With r²SCAN, we obtain for intermetallic CaMg₂Cu₃ in P4/mmm an electronic DOS in a window of about ±0.2 eV centered on the Fermi energy of 0.386 states/eV per atom.